Simulation summary

r²SCAN+SOC run on Ti₂WIn (#123), neutral Ti-site vacancy (VTi), 32-atom host supercell, chemical potentials taken from the elemental phases finished: defect formation energy = 3.21 eV
HSE06 run on Cs₂TeCl₄Br₂ (#139), neutral Br-site vacancy (VBr), 36-atom host supercell, chemical potentials taken from the elemental phases finished: defect formation energy = 1.47 eV